{"compound": "Al4AsSb3", "space_group": "I-42m", "system": "under biaxial strain of +1.2% in the (001) plane", "method": "PBEsol", "remark": "doubtful", "mean clamped-ion dielectric constant": 11.70, "isotropically averaged refractive index n(λ → ∞)": 3.421}
{"compound": "HfSiC2", "space_group": "P3m1", "system": "+1.5% [1-100]/[0001] shear strain", "method": "PBE", "remark": "doubtful", "mean clamped-ion dielectric constant": 11.31, "isotropically averaged refractive index n(λ → ∞)": 3.363}
{"compound": "TiZrBa2O6", "space_group": "Fm-3m", "system": "P = 5 GPa", "method": "PBEsol", "mean clamped-ion dielectric constant": 5.725, "isotropically averaged refractive index n(λ → ∞)": 2.393, "ne − no": 0.000}
{"compound": "AlBiO4", "space_group": "P3221", "system": "on the lattice of AlSbO4", "method": "PBEsol", "remark": "doubtful", "mean clamped-ion dielectric constant": 4.382, "isotropically averaged refractive index n(λ → ∞)": 2.093}